Simulation summary

[r²SCAN+rVV10] antipolar Pbca HfO2 (211) slab in vacuum (4 cation layers), Miller indices referred to a 10.0 × 5.2 × 5.0 Å cell, clean surface (remark: not checked against measurements; the k-mesh can miss a band edge): electron affinity (EA) based on the bulk conduction band edge, averaged over the top and bottom surfaces = 2.74 eV